r2SCAN+rVV10 predicts that Ba₂ZnH₆ in No. 164 has an E_f of -0.49 eV per atom. DFT-r2SCAN gives Sc₃Mg₆ReAg₈Sn₉ in No. 44 an E_f of -0.18 eV per atom. DFT-HSE06 predicts that Ca₄ScGaAl₂O₁₀ in No. 14 has a calculated bandgap energy of 5.28 eV. G0W0 from r2SCAN (with r2SCAN's spin-orbit coupling added) gives Sb₂TeSe₂ in No. 160 a calculated G0W0+SOC direct band gap of 0.28 eV and a calculated ΔEg (direct minus fundamental, SOC-corrected G0W0) of 0.00 eV. DFT-r2SCAN predicts that SnTaO₃ in No. 5 has a density of 6.91 g/cm³, a ΔE vs. competing phases of 108 meV/atom, a cohesive energy of 6.31 eV per atom and a total density of states (TDOS) at EF of 0.01 per eV per atom. DFT-r2SCAN gives Al₂O₃ in No. 166 an E_f of -3.03 eV per atom. In the lab, Al2O3 (α, R-3c) shows a formation enthalpy of -1671 kJ/mol (298 K). r2SCAN+rVV10 predicts that Ca₃C₁₈F₂ in No. 189 has a density of 2.61 g/cm³, a ΔE vs. competing phases of 75 meV/atom, a cohesive energy of 6.95 eV per atom and a total density of states (TDOS) at EF of 0.25 per eV per atom. DFT-r2SCAN predicts that a (121)-oriented surface of Mg₂ZnN₂ in No. 72 has an ionization potential of 3.38 eV. DFT-r2SCAN predicts that Co₁₂Zn₃InN₃ in No. 38 has an E_f of 0.02 eV per atom. DFT-r2SCAN gives WO₃ in No. 161 a static dielectric constant for point-charge screening of 35.2. DFT-r2SCAN gives a (211)-oriented surface of AgAlSnSe₄ in No. 74 (different surface termination) (remark: may be polar) a surface formation energy of 0.36 J/m2. DFT-r2SCAN gives a (001)-oriented surface of Sr₂Sc₇Hf₂In₃C₂O₂N in No. 99 a surface formation energy of 0.38 J/m2. DFT-r2SCAN predicts that Ga₁₉B₅N₂₄ in No. 1 (spin-restricted) has a density of 5.70 g/cm³ and a cohesive energy of 4.78 eV per atom. DFT-r2SCAN predicts that Ca2AlNbO6 in R3 has a V/N of 12.1 Å³ per atom. r2SCAN+rVV10 gives the (001) surface of Ta4S in P4/nmm a work function φ of 4.01 eV. DFT-r2SCAN gives PdSbAs in No. 198 a shear modulus G of 48 GPa and a modulus of elasticity of 124 GPa. DFT-HSE06 predicts that Ti₂VFe₆AlSi₂ in No. 71 has a calculated min. direct gap of 2.12 eV. DFT-HSE06 predicts that La2CuGaO6 in R-3 has a calculated bandgap energy of 2.07 eV. DFT-r2SCAN predicts that Cu2Ni2Mo3O12 in Pnma has a magnetization M of 0.00 μ_B/atom. DFT-r2SCAN gives Hf11Nb5N16 in I4mm (no spin) an E_f of -1.70 eV per atom. DFT-r2SCAN predicts that a neutral Se vacancy in MgHfSe3 in R-3 has a change in net spin moment caused by a single vacancy of 0.00 μB. r2SCAN+U gives Co₆O₁₂H₅ in No. 2 a V/N of 8.0 Å³ per atom. DFT-r2SCAN gives MnRu₂Ga₃ in No. 123 an incompressibility of 161 GPa. DFT-PBEsol gives FeCo2Sn3 in Cmmm an E_f of -0.08 eV per atom.